DFT (PBEsol) run on CsCl-type LaZn [Pm-3m], r2SCAN structure (remark: the lattice has imaginary phonons at 295 K in one or more functionals) finished: mean Fermi velocity = 5.26 ×10⁵ m/s
optB88-vdW//r²SCAN+rVV10 run on amorphous SiO2 with 4.1×10¹⁴ OH/cm², reaction O-H* + Ru(PhEt)(Et-chd) → O-Ru(PhEt)(Et-chd·H)* (Ru(PhEt)(Et-chd) = (1-ethyl-1,4-cyclohexadiene)(ethylbenzene)ruthenium), in-plane cell area 1.45 nm² (remark: not checked against measurements; one patch of a glass that a learned potential made; the slab has a lower form) finished: reaction energy (from the separated reactants to the adsorbed products) = -1.77 eV
r²SCAN on r²SCAN+rVV10 geometries run on amorphous InGaZnO4 network, reaction In-O + H2O → In-OH + H-O of one molecule with one In-O bond, single 2.12 Å bond chosen for low ETS, 6 O around the attacked In, 1 Zn and 2 In around the leaving O, whose other bonds make 116° and 138° with this one (remark: barely checked against measurements; a learned potential made the glass; other bonds change too; probably about 0.2 eV too low, to judge by coupled cluster on molecules; the search is unsure in glasses with a metal; the attacked bond doesn't fully break) finished: transition-state energy (relative to the free gas and the empty glass) = 0.08 eV
r²SCAN ΔSCF run on cubic In2O3, F_O, charge +1, atom: O with 4 In at 2.17 to 2.24 Å and 1 F at 2.76 Å, 2.8 Å from the defect (remark: such values missed their lab check) finished: core-level O 1s binding-energy shift (relative to the perfect crystal) = 0.59 eV, initial-state part of the O 1s shift (relative to the perfect crystal) = 0.61 eV, final-state (screening) part of the O 1s shift (relative to the perfect crystal) = -0.02 eV
optB86b-vdW on r²SCAN geometries run on Ti2AlN [P6_3/mmc, No. 194], Mo_Ti (remark: not checked against measurements) finished: solution energy (against bulk Mo and bulk Ti) = 1.57 eV
transition-state theory on PBEsol with r²SCAN+rVV10's prefactor run on a single Cu adatom on graphene (remark: the same calculation in r2SCAN+rVV10 missed its lab check on barriers; only a scale, as the barrier is under 3 kT) finished: rate per path of hopping in the easiest direction (25 °C) = 5.6e+11 s⁻¹, rate per path of hopping in the easiest direction (100 °C) = 6.2e+11 s⁻¹, rate per path of hopping in the easiest direction (250 °C) = 6.9e+11 s⁻¹, rate per path of hopping in the easiest direction (400 °C) = 7.4e+11 s⁻¹
B2GP-PLYP-D3(BJ)//ωB97X-D3(BJ) run on dissociative ionization of gaseous CoOBr into CoO + Br⁺ + 2 e⁻ by electron impact (remark: not checked against measurements; spin-contaminated) finished: thermochemical threshold energy at 0 K = 15.83 eV
RPBE//r²SCAN+rVV10 run on bare amorphous HfO2, etch step NF3(g) → 2 F (each on 1 Hf) + NF (on 1 O) (NF3 breaking its N-F bond), 1.19 nm² cell (remark: not checked against measurements; one patch of a glass that a learned potential made) finished: adsorption energy before reaction (negative if bound) = 0.15 eV, reaction energy (from the separated reactants to the product) = -4.00 eV